| compound | space group | functional | result |
|---|---|---|---|
| K4BaBr6 | Cmcm | r2SCAN+rVV10 | CBM effective mass 0.61 m0 |
| Zr2MnRu | P4/mmm | DFT (r2SCAN) | width of the photon-energy range with hyperbolic dispersion 0.00 eV; interband ε2 averaged over 800–2500 nm 49 |
| C15H18ClNO | P-1 | r2SCAN + SOC | energy separation of the spin-split valence bands 0.00 meV; k-linear spin-splitting coefficient of the valence band 0.00 eV Å; spin-splitting energy ΔE (CB) 0.00 meV; spin-splitting strength α in the conduction band 0.00 eV Å |
| Fe3AlC | R-3m | DFT (r2SCAN) | electric field gradient Vzz at Fe -8.52 ×10²¹ V/m²; EFG asymmetry parameter η at the Fe site 0.02; electric field gradient Vzz at Al 0.56 ×10²¹ V/m²; EFG asymmetry parameter η at the Al site 0.00; magnitude of CQ(Al) 1.98 MHz; frequency of the uppermost Al NQR line 0.594 MHz |
| Mg3Ga2Cl8 | C2/m | r2SCAN+rVV10 | effective electron mass at 18° to the a* axis 1.2 m0; electron mass 18° off the c-axis 2.2 m0; electron effective mass along [010] 6.0 m0 |
| Mg2Pd4AuSb | R-3m | DFT (r2SCAN) | interband ε2 at 3 eV 9.0; interband ε2 at 5 eV 5.5 |
| C14H18N2O | P-1 | hybrid DFT (HSE06) | calculated energy band gap 3.70 eV |
| Cr5Te6Se2 | C2/m | DFT (r2SCAN) | E_f -0.51 eV/atom |
| Ba2MgTe3O12 | R-3m | DFT (r2SCAN) | B/G ratio 1.65; longitudinal wave velocity 5.26 km/s; vt 3.04 km/s; average sound velocity 3.38 km/s; ΘD 412 K; κL,min 1.1 W/mK |
| KSb(SO4)2 | P21/c | DFT (r2SCAN) | E_f -1.61 eV/atom |
| CsYCu2P2 | P-3m1 | hybrid DFT (HSE06) | calculated energy band gap 0.00 eV |
| SrScRuO6 | P312 | DFT (r2SCAN) | minimum ruthenium–oxygen bond distance d_min 1.88 Å; minimum scandium–oxygen bond distance d_min 2.08 Å; minimum strontium–oxygen bond distance d_min 2.52 Å |
| MgPtZn11 | C2/m | DFT (r2SCAN) | ħω_p 6.10 eV; rms Fermi velocity ⟨v_F²⟩^(1/2) 8.65 ×10⁵ m/s; ρ0λ product 12.3 ×10⁻¹⁶ Ω m²; plasma frequency along the direction where it is lowest 5.69 eV; maximum plasma energy ħω_p 6.61 eV; ρλ along the most favorable axis 10.8 ×10⁻¹⁶ Ω m² |
| Pd6AlGe | P4/mmm | DFT (r2SCAN) | N_4d(EF) of Pd in states/(eV·Pd atom) 0.70; N_3p(EF) of Al in states/(eV·Al atom) 0.16; N_4s(EF) of Ge in states/(eV·Ge atom) 0.059; N_4p(EF) of Ge in states/(eV·Ge atom) 0.32 |
| Y3CSe2 | Fddd | DFT (r2SCAN) | density of states at the Fermi level 0.28 per eV per atom |
| LaY4Sc | C2/m | DFT (r2SCAN) | E_f 0.08 eV/atom |